First-principles data

| crystal | symmetry | method | result |
|---|---|---|---|
| Ba3Mo2O8 | C2 | r2SCAN+U shifted to the HSE06 gap | refractive index at 589 nm at 30° to the c axis 2.11; real part of the refractive index at 589 nm with the electric field 56° off the a axis 2.14; refractive index at 589 nm for light polarized along b 2.17 |
| NdNpO2I2 | P4mm | r2SCAN+rVV10 shifted to the HSE06 gap | n_⊥c (λ = 589 nm) 2.20; refractive index n_c at 589 nm 2.07 |
| Tl2MnAcCl8 | P-1 | r2SCAN+U+rVV10 shifted to the HSE06 gap | refractive index for 589 nm light polarised at an angle of 18° to the b-axis 1.95; refractive index at 589 nm at 34° to the c axis 2.10; real part of the refractive index at 589 nm with the electric field 43° off the a axis 2.39 |
| Y3ONSe2 | C2/m | r2SCAN shifted to the HSE06 gap | refractive index at 589 nm at 41° to the c axis 2.49; real part of the refractive index at 589 nm with the electric field 49° off the a axis 2.55; refractive index at 589 nm for light polarized along b 2.56 |
| RbC4N5 | P21/c | r2SCAN shifted to the HSE06 gap | refractive index at 589 nm at 17° to the c axis 1.42; real part of the refractive index at 589 nm with the electric field 30° off the a axis 1.86; refractive index at 589 nm for light polarized along b 1.87 |
| C9H10AsNO4 | P-1 | r2SCAN+rVV10 shifted to the HSE06 gap | refractive index at 589 nm at 38° to the c axis 1.56; real part of the refractive index at 589 nm with the electric field 51° off the a axis 1.88; real part of the refractive index at 589 nm with the electric field 45° off the a axis 2.12 |
| TlPbGaS3 | Cmcm | r2SCAN+rVV10 shifted to the HSE06 gap | refractive index for 589 nm light polarised parallel to the a-axis 3.20; refractive index at 589 nm for light polarized along b 3.14; refractive index n_c at 589 nm 3.44 |
| C26H22N4O6 | P-1 | r2SCAN+rVV10 shifted to the HSE06 gap | real part of the refractive index at 589 nm with the electric field 22° off the a axis 1.66; refractive index for 589 nm light polarised at an angle of 28° to the b-axis 1.91; refractive index at 589 nm at 11° to the c axis 2.09 |
| SrMnIrO6 | P312 | r2SCAN+U shifted to the HSE06 gap | n_⊥c (λ = 589 nm) 2.83; refractive index n_c at 589 nm 2.75 |
| LiSr2Al(CN2)4 | C2/c | r2SCAN shifted to the HSE06 gap | real part of the refractive index at 589 nm with the electric field 29° off the a axis 1.60; refractive index at 589 nm at 59° to the c axis 1.62; refractive index at 589 nm for light polarized along b 2.20 |
| C9H12CuN4O6 | P-1 | r2SCAN+rVV10 shifted to the HSE06 gap | refractive index for 589 nm light polarised at an angle of 24° to the b-axis 1.54; real part of the refractive index at 589 nm with the electric field 47° off the a axis 1.68; real part of the refractive index at 589 nm with the electric field 46° off the a axis 1.76 |
| BaV2SiO8 | C2/m | r2SCAN shifted to the HSE06 gap | real part of the refractive index at 589 nm with the electric field 11° off the a axis 1.96; refractive index at 589 nm for light polarized along b 1.98; refractive index at 589 nm at 15° to the c axis 2.03 |